Calculated properties

[DFT (LDA)] MoGeSi(110) (P4/mmm, no. 123), t_film = 6.9 Å: theoretical band gap = 0.00 eV
[mBEEF] SnHf2(001) (I4/mmm, no. 139), t_film = 19.2 Å: theoretical band gap = 0.00 eV
[DFT (LDA)] Ga3InSr2S8 (P222, no. 16): theoretical band gap = 2.52 eV
[HSE12s] ScKSe2(11-20) (R3m, no. 160), t_film = 17.7 Å: theoretical band gap = 2.52 eV